Simulation summary

Within r²SCAN, CsPaV$_{2}$O$_{7}$ (cesium protactinium vanadium oxide) in #123 is found to have a magnetization M of 0.0 μB per atom.
Within r²SCAN+U, Mg$_{2}$Mn$_{3}$O$_{7}$ (magnesium manganese oxide) in #2 is found to have a magnetization M of 0.0 μB per atom.